PBEsol run on TlInSe in C2/m finished: electronic DOS in a window of about ±0.2 eV centered on the Fermi energy = 0.235 states/eV per atom
PBEsol run on (1 0 0)-oriented YPt3P surface in I4mm, 7.9 Å slab finished: electronic DOS in a window of about ±0.2 eV centered on the Fermi energy = 0.514 states/eV per atom
MS-PBEl run on tetragonal CePdAl3 finished: electronic DOS in a window of about ±0.2 eV centered on the Fermi energy = 1.306 states/eV per atom
HSE06 run on PdAuAg4 in C2/m, (010) surface, 8.1 Å film finished: electronic DOS in a window of about ±0.2 eV centered on the Fermi energy = 0.208 states/eV per atom